formula; symmetry; method; ωp [eV]; rms Fermi velocity ⟨v_F²⟩^(1/2) [×10⁵ m/s]; figure of merit ρ0λ [×10⁻¹⁶ Ω m²]; smallest principal plasma frequency [eV]; largest principal value of ωp [eV]; best-axis ρλ [×10⁻¹⁶ Ω m²]
Cr1 Si2 Zr2; C2/m, No. 12; r2SCAN; 1.70; 2.05; 38.7; 1.31; 2.00; 26.9
ordered Zr0.5Ti2.5N2; C2/m, No. 12; r2SCAN; 3.15; 2.97; 15.6; 2.58; 3.48; 12.4
Nb2 Ti1 Zn6; P6/mmm, No. 191; r2SCAN; 3.02; 3.58; 20.1; 2.24; 4.17; 11.4
CaCu8In3; R3m; r2SCAN; 4.72; 5.10; 13.0; 4.66; 4.75; 12.6